Calculated properties

Q: What does DFT (LDA) give for SnPb5S2Se4 (space group C2/m) (remark: doubtful: it includes the strain energy of another functional's geometry)?
A: The energy of mixing from Pb3SSe2 and Sn3SSe2 in the Immm structure is 2.363 meV/atom.

Task: estimate the HISS result for Sn5PbS2Se4 (space group C2/m) (remark: doubtful: it includes the strain energy of another functional's geometry).
Answer: energy of mixing from Pb3SSe2 and Sn3SSe2 in the Immm structure 6.607 meV/atom